Simulation summary

According to r2SCAN, a (011)-oriented surface of V2P5O16 in P2/c, monoclinic (terminated by O over O (out of PO), O, P (out of PO) and PO) has an outward shift δz of outer O atoms with respect to mid-slab of 0.06 Å.
At the r2SCAN level, a (100)-oriented surface of Cu3Au-type Pt3Sn (terminated by a half layer of PtSn over 2 Pt) shows an outward shift δz of outer Pt atoms with respect to mid-slab of -0.33 Å and an outward shift δz of outer Sn atoms with respect to mid-slab of -0.21 Å.
At the r2SCAN with HSE06 band edges level, a Cl-on-O substitution in X1 phase yttrium oxyorthosilicate (4e site (0.11, 0.12, 0.94)) (remark: further charges may be stable) shows a (0/+) CTL above the VBM of 5.52 eV and a (0/+) CTL below the CBM of 1.00 eV.
At the r2SCAN level, Sc2GeTe in P63/mmc, hexagonal shows a shortest Sc–Ge bond length of 2.73 Å and a shortest Sc–Te bond length of 3.00 Å.
At the r2SCAN+rVV10 with HSE06 band edges level, antisite As on the O sublattice in Sr4SbAsO in I4mm, tetragonal (in the growth regime where the defect forms most readily) shows a ΔEf(q = +3) with the Fermi energy at the VBM of 2.20 eV, a ΔEf(q = +2) with the Fermi energy at the VBM of 2.17 eV, a ΔEf(q = +1) with the Fermi energy at the VBM of 2.29 eV, a ΔEf(q = 0) with the Fermi energy at the VBM of 2.76 eV and a ΔEf(q = -1) with the Fermi energy at the VBM of 4.32 eV.
At the r2SCAN+rVV10 with HSE06 band edges level, a N-on-S substitution in Mo2SeS3 in P3m1, trigonal (Wyck. 1b, frac. coords. 1/3 2/3 0.88) shows an unpaired-spin count for q = 0 of 1 and an unpaired-spin count for q = -1 of 0.00.
At the r2SCAN level, a (010)-oriented surface of Y2Pd in Pnma, orthorhombic (terminated by Y2Pd over Y2Pd) shows an isotropic surface stress f (tensile positive) of 0.4 N/m.
At the r2SCAN level, a (10-10)-oriented surface of YbZn2As2 in P-3m1, trigonal (terminated by a half layer of Yb over ZnAs) shows an outward shift δz of outer Yb atoms with respect to mid-slab of -0.26 Å.
According to HSE06, a (10-11)-oriented surface of nitratine (nitrate of soda) in R-3c, rhombohedral (terminated by a half layer of NaO2 over NO, from the bulk band edges) has a VBM depth below vacuum of 7.67 eV.
According to r2SCAN, a (001)-oriented surface of stannic pyrophosphate in P-1, triclinic (terminated by O over PO, from the bulk band edges) has an electron affinity χ of 3.59 eV.
At the r2SCAN level, a (010)-oriented surface of perovskite SrBiO3 (terminated by O over O and SrO) shows an outward shift δz of outer O atoms with respect to mid-slab of -0.43 Å.
According to r2SCAN with HSE06 band edges, a H interstitial defect in La3YO6 in R-3, rhombohedral has a (-/+) CTL above the VBM of 3.27 eV and a (-/+) CTL below the CBM of 2.11 eV.
At the r2SCAN level, a (10-11)-oriented surface of elemental ruthenium in P63/mmc, hexagonal (terminated by a half layer of Ru over Ru and Ru) shows a surface energy γ of 2.94 J/m^2.
At the r2SCAN with HSE06 band edges level, a F-on-O substitution in lanthanum(III) selenite in Pnma, orthorhombic (Wyckoff position 4c at (0.16, 0.25, 0.07), growth conditions giving the defect its lowest formation energy) shows a ΔEf(q = +1) with the Fermi energy at the VBM of -0.93 eV, a ΔEf(q = 0) with the Fermi energy at the VBM of 1.11 eV and a ΔEf(q = -1) with the Fermi energy at the VBM of 3.62 eV.
At the r2SCAN level, a (211)-oriented surface of ZrNi4As2 in P42/mnm, tetragonal (terminated by Ni over NiAs) shows a vacuum work function of 4.51 eV.
According to r2SCAN with HSE06 band edges, a Si monovacancy in Ga2SiSe in I-42d, tetragonal (remark: further charges may be stable) has a (+/2+) CTL above the VBM of 0.40 eV, a (+/2+) CTL below the CBM of 1.36 eV, a (0/+) CTL above the VBM of 0.43 eV, a (0/+) CTL below the CBM of 1.32 eV, a (-/0) CTL above the VBM of 0.44 eV and a (-/0) CTL below the CBM of 1.32 eV.
According to r2SCAN, the (0001) surface of GaAlO2 in R-3m (ending in half a plane of Ga over O) has a vacuum work function of 4.31 eV.
According to HSE06, a (001)-oriented surface of Sr2ScO3F in P4/nmm, tetragonal (terminated by F over Sr, from the bulk band edges) has a VBM depth below vacuum of 4.88 eV.
At the r2SCAN+rVV10 with HSE06 band edges level, an Er-on-Bi substitution in Bi2Se2S in Pnma, orthorhombic (Wyckoff position 4c at (0.01, 0.25, 0.17), growth conditions giving the defect its lowest formation energy) (remark: further charges may be stable) shows a ΔEf(q = +2) with the Fermi energy at the VBM of -0.16 eV, a ΔEf(q = 0) with the Fermi energy at the VBM of 0.46 eV and a ΔEf(q = -2) with the Fermi energy at the VBM of 3.59 eV.
At the r2SCAN level, the (110) surface of TaH2 in Fm-3m (ending in TaH2 over TaH2) shows an isotropic surface stress f (tensile positive) of 0.4 N/m.
According to r2SCAN with HSE06 band edges, a Sm-on-Ag substitution in AgI3O8 in Pnc2, orthorhombic (Wyckoff site 2b, x = 0.5, y = 0, z = 0.03, at equilibrium with the host's decomposition phases) (remark: further charges may be stable) has a ΔEf(q = +2) with the Fermi energy at the VBM of -1.09 eV, a ΔEf(q = +1) with the Fermi energy at the VBM of 1.02 eV and a ΔEf(q = 0) with the Fermi energy at the VBM of 2.74 eV.
According to r2SCAN, a chemically disordered alloy of (Gd0.375Bi0.625)2Sn2O7 in Fd-3m, cubic (remark: The cell didn't keep the structure that is given, since the atoms of one kind of site moved 0.27 Å together, so its values are those of a distorted form) has an E_f of -2.07 eV atom⁻¹.
According to r2SCAN+rVV10 with HSE06 band edges, a native H interstitial in PrErH2Cl4 in P-6m2, hexagonal (Δμ from equilibrium with the host's decomposition products) has a ΔEf(q = +1) with the Fermi energy at the VBM of -0.88 eV, a ΔEf(q = 0) with the Fermi energy at the VBM of 3.01 eV and a ΔEf(q = -1) with the Fermi energy at the VBM of 6.09 eV.
At the r2SCAN level, a (001)-oriented surface of VPd6In in P4/mmm, tetragonal (terminated by PdIn over 2 Pd) shows a vacuum work function of 4.17 eV.